Simulation summary

| Compound | Space group | Method | Theoretical electronic band gap [eV] |
|---|---|---|---|
| LiBaTaSe4 | I-4 | r2SCANh | 2.4 |